DFT results

Experiment gives FeB (orthorhombic, Pnma) a density of 6.7 g/cm³. At the DFT-r2SCAN level, FeB [Cmcm] shows a mass per unit volume of 6.87 g cm⁻³, an energy relative to the most stable decomposition products of -51 meV per atom, an E_coh of 5.69 eV atom⁻¹ and a total density of states (TDOS) at EF of 0.46 per eV per atom. According to DFT-r2SCAN, cubic RbMgBO3 [No. 198] has a shear modulus μ of 27 GPa and an E of 71 GPa.